First-principles data

crystal & functional & remark & reaction barrier referenced to the separately adsorbed reactants [eV] \\
\hline
surface reaction WOF4(ads) + Si(ads) → WOF3(ads) + SiF(ads) on W(110) & r2SCAN+rVV10//rev-vdW-DF2 & the same calculation in rev-vdW-DF2 missed its lab check & 0.50 \\